Calculated properties

At the GW (G0W0@r2SCAN) level, rock-salt nickel(II) oxide shows a QP renormalization factor Z_CBM of 0.68.
At the GW (G0W0@r2SCAN) level, Pb3ZrTi2O9 (space group Pmm2) shows a QP renormalization factor Z_CBM of 0.74.